Computed values

Q: What does HSE06 on r²SCAN geometries give for a Ga atom (bonded to 4 O; 2.54 Å from the defect) at interstitial H (charge +1; as a hydroxyl; nearest metals Ga at 2.4 Å, Ga at 2.5 Å, Ga at 2.5 Å, Zn at 3.0 Å and Ga at 3.1 Å) in amorphous GaZnO_x (Ga/Zn = 5/1) (remark: such values missed their lab check; a learned potential made the glass)?
A: The nuclear quadrupole coupling constant C_Q of ⁷¹Ga is 24.6 MHz.

Task: estimate the LAK on r²SCAN geometries result for a Ga atom (bonded to 5 O; 2.40 Å from the defect) at interstitial H (charge -1; as a hydroxyl; nearest metals Ga at 2.4 Å, Zn at 2.4 Å, Zn at 2.5 Å, Ga at 3.0 Å and Ga at 3.4 Å) in amorphous GaZnO_x (Ga/Zn = 2/1) (remark: such values missed their lab check; a learned potential made the glass; metals trap two of the electrons; includes a lasting rearrangement of the glass).
Answer: nuclear quadrupole coupling constant C_Q of ⁷¹Ga 31.6 MHz